| compound | symmetry | case | method | result |
|---|---|---|---|---|
| Zn2Zr5Hf3 | Amm2 | - | PET-OMat-S (machine-learned potential) | G_VRH 43.53 GPa; modulus of elasticity (Hill average) 113.0 GPa; ν_VRH 0.298; isotropic aggregate V_P 4.158 km/s; polycrystalline transverse sound velocity 2.229 km/s; Debye temperature derived from elastic moduli 267.5 K |
| AlGaHgSe3Te | P1 | - | PET-MAD-S 1.6 (machine-learned potential) | G_VRH 19.75 GPa; modulus of elasticity (Hill average) 49.87 GPa; ν_VRH 0.263; isotropic aggregate V_P 3.303 km/s; polycrystalline transverse sound velocity 1.874 km/s; Debye temperature derived from elastic moduli 204.5 K |
| Ba2CoZnN | P4/mmm | - | SevenNet-l3i5 (machine-learned potential) | G_VRH 24.53 GPa; modulus of elasticity (Hill average) 61.79 GPa; elastic stiffness coefficient c11 71.13 GPa; elastic stiffness coefficient c12 11.99 GPa; elastic stiffness coefficient c13 14.73 GPa; elastic stiffness coefficient c33 202.4 GPa |
| Ni2GeSi | P4/nmm | - | PET-OMat-S (machine-learned potential) | G_VRH 45.38 GPa; modulus of elasticity (Hill average) 123.8 GPa; ν_VRH 0.363; isotropic aggregate V_P 5.381 km/s; polycrystalline transverse sound velocity 2.493 km/s; Debye temperature derived from elastic moduli 361.2 K |
| Ir3ZrB | Pm-3m | - | PET-OMat-S (machine-learned potential) | G_VRH 71.94 GPa; modulus of elasticity (Hill average) 196.9 GPa; elastic stiffness coefficient c11 399.5 GPa; elastic stiffness coefficient c12 175.9 GPa; elastic stiffness coefficient c44 53.15 GPa; ν_VRH 0.369 |
| Sn4ReNb3W4 | Amm2 | - | PET-OMat-S (machine-learned potential) | G_VRH 47.89 GPa; modulus of elasticity (Hill average) 127.3 GPa; ν_VRH 0.329; isotropic aggregate V_P 4.015 km/s; polycrystalline transverse sound velocity 2.027 km/s; Debye temperature derived from elastic moduli 249.7 K |
| TlAlPAs | Pmm2 | - | MACE-MPA-0 (machine-learned potential) | G_VRH 20.34 GPa; modulus of elasticity (Hill average) 55.20 GPa; ν_VRH 0.357; isotropic aggregate V_P 4.071 km/s; polycrystalline transverse sound velocity 1.921 km/s; Debye temperature derived from elastic moduli 218.9 K |
| TaNbGe | P4/nmm | - | PET-OMat-S (machine-learned potential) | G_VRH 45.81 GPa; modulus of elasticity (Hill average) 126.2 GPa; elastic stiffness coefficient c11 218.2 GPa; elastic stiffness coefficient c12 203.4 GPa; elastic stiffness coefficient c13 91.88 GPa; elastic stiffness coefficient c33 335.1 GPa |
| Pd5Zn | C2/m | - | PET-OMat-S (machine-learned potential) | G_VRH 41.49 GPa; modulus of elasticity (Hill average) 114.3 GPa; ν_VRH 0.378; isotropic aggregate V_P 4.391 km/s; polycrystalline transverse sound velocity 1.946 km/s; Debye temperature derived from elastic moduli 264.6 K |
| Ga2Cu2Sr | P4/nmm | - | MACE-MPA-0 (machine-learned potential) | G_VRH 11.53 GPa; modulus of elasticity (Hill average) 32.35 GPa; elastic stiffness coefficient c11 98.06 GPa; elastic stiffness coefficient c12 20.44 GPa; elastic stiffness coefficient c13 46.73 GPa; elastic stiffness coefficient c33 78.35 GPa |
| Mg6S2SeTe3 | P3m1 | - | PET-OMat-S (machine-learned potential) | G_VRH 13.86 GPa; modulus of elasticity (Hill average) 37.25 GPa; elastic stiffness coefficient c11 61.91 GPa; elastic stiffness coefficient c12 29.41 GPa; elastic stiffness coefficient c13 25.63 GPa; elastic stiffness coefficient c33 72.20 GPa |
| Co3Pd2 | P4/mmm | on the lattice of Co3Ni2 | MACE-MPA-0 (machine-learned potential) | G_VRH 170.9 GPa; modulus of elasticity (Hill average) 456.5 GPa; elastic stiffness coefficient c11 771.1 GPa; elastic stiffness coefficient c12 263.4 GPa; elastic stiffness coefficient c13 370.3 GPa; elastic stiffness coefficient c33 609.4 GPa |
| Ta2Si2CGe3 | Cmm2 | - | PET-MAD-S 1.6 (machine-learned potential) | G_VRH 56.48 GPa; modulus of elasticity (Hill average) 147.7 GPa; ν_VRH 0.307; isotropic aggregate V_P 5.125 km/s; polycrystalline transverse sound velocity 2.703 km/s; Debye temperature derived from elastic moduli 347.2 K |
| CrV4S4 | I4/m | - | PET-OMat-S (machine-learned potential) | G_VRH 75.80 GPa; modulus of elasticity (Hill average) 187.1 GPa; elastic stiffness coefficient c11 205.1 GPa; elastic stiffness coefficient c12 102.3 GPa; elastic stiffness coefficient c13 66.96 GPa; elastic stiffness coefficient c33 181.8 GPa |
| AlPt12Mo3 | P4/mmm | - | PET-OMat-S (machine-learned potential) | G_VRH 88.79 GPa; modulus of elasticity (Hill average) 236.8 GPa; elastic stiffness coefficient c11 328.7 GPa; elastic stiffness coefficient c12 192.7 GPa; elastic stiffness coefficient c13 190.1 GPa; elastic stiffness coefficient c33 327.2 GPa |
| Na2BeGeP2 | P3m1 | - | PET-OMAD-S (machine-learned potential) | G_VRH 34.92 GPa; modulus of elasticity (Hill average) 82.97 GPa; elastic stiffness coefficient c11 130.2 GPa; elastic stiffness coefficient c12 24.41 GPa; elastic stiffness coefficient c13 10.44 GPa; elastic stiffness coefficient c33 69.98 GPa |